Calculated properties

| compound | symmetry | system | method | remark | surface energy [J/m2] |
|---|---|---|---|---|---|
| SnGe₈C (11-20) | R3m | 3.9 Å thick | SOGGA | doubtful: it includes the strain energy of another functional's geometry | 0.62 |
| CuIn₄ (0 0 1) | P4/nbm | 5.8 Å thick | HSEsol | doubtful: it includes the strain energy of another functional's geometry | 0.50 |
| chromium antimony trisulfide (0 0 1) | Pnma | 6.3 Å thick | HSE06 | - | 0.10 |
| EuAl2Ge2 | P-3m1 | (11-20) surface, 4.2 Å film | HSE12 | doubtful: it includes the strain energy of another functional's geometry | 0.86 |